DFT-r2SCAN gives SrCrN2 [Cmce] an average volume per atom of 14.6 Å^3/atom.

DFT-r2SCAN predicts that CaZn2P2 [P-3m1] has an energy separation between the two highest valence bands of 0.00 eV.

r2SCAN+rVV10 gives LaMg3As3 [#148] a G-modulus of 36.4 GPa, an elastic modulus (E) of 90.1 GPa, a Poisson's ratio ν of 0.24, a mass density of 4.05 g cm⁻³, a bulk modulus (K) of 57.0 GPa and an A^U of 0.23.

DFT-r2SCAN gives Ca3IrGa3Ge2 [#189] a calculated electronic band gap of 0.00 eV.